Simulation summary

DFT (PBEsol) gives AlBInSb3(010) surface (space group Imm2) (6.2 Å thick layer) a workfunction of 4.68 eV.
r2SCAN meta-GGA predicts that CoCu2Ni(11-20) surface (space group R-3m) (4.9 Å thick layer) has a workfunction of 4.37 eV.
DFT-LDA predicts that the (11-20) surface of CaPtAs (space group P-6m2) (10.5 Å film) has a workfunction of 4.29 eV.
DFT (PBEsol) predicts that NbRu5Si4(110) surface (space group P4/mmm) (6.2 Å thick layer) has a workfunction of 4.78 eV.